Calculated properties

According to MACE-MPA-0 (machine-learned potential), Hg$_{3}$Zn$_{3}$S$_{2}$Te$_{4}$ [P3m1, trigonal] has a Voigt–Reuss–Hill shear modulus of 14.47 GPa, a VRH Young's modulus of 38.88 GPa, a second-order elastic constant C$_{11}$ of 59.21 GPa, a second-order elastic constant C$_{12}$ of 36.72 GPa, a second-order elastic constant C$_{13}$ of 26.05 GPa and a second-order elastic constant C$_{33}$ of 78.33 GPa.